Computed values

oxygen as an impurity at the asymmetrical 52.2° (3 -4 0)//(2 -11 10) boundary (Σ = 75) in b.c.c. molybdenum, lowest arrangement found, 2.69 solute atoms per nm²; DFT (PBEsol) (remark: not checked against measurements; the solute changed the boundary's structure); segregation energy per solute, mean, from its most favourable site in bulk Mo (negative if bound) -2.68 eV